PtNi2 (space group C2/m), (0 1 0) facet, 5.5 Å film
functional: HSE06 hybrid DFT
remark: doubtful: the run may have ended in a false, metastable or unconverged electronic or spin state
density of states within about 0.2 eV of the Fermi level: 0.252 states/eV per atom
spin polarisation near the Fermi level: -39.73 %
largest spin moment on one atom: 1.352 μB

Cs2HgBr (space group Cmcm), (001) surface, 7.7 Å film
functional: DFT (PBEsol)
remark: doubtful
density of states within about 0.2 eV of the Fermi level: 0.384 states/eV per atom

SrAg5Se4 (space group Immm)
functional: DFT (PBEsol)
density of states within about 0.2 eV of the Fermi level: 0.438 states/eV per atom
shear modulus (Hill average): 13.85 GPa
Young's modulus (Hill average): 38.64 GPa
Poisson's ratio (Hill average): 0.395
longitudinal speed of sound in a polycrystal: 3.427 km/s
transverse speed of sound in a polycrystal: 1.427 km/s

V2Ru, (0001)-oriented slab, about 13 Å thick ({111} on the underlying cubic axes), with Nb for the outermost V
functional: DFT-LDA
density of states within about 0.2 eV of the Fermi level: 0.842 states/eV per atom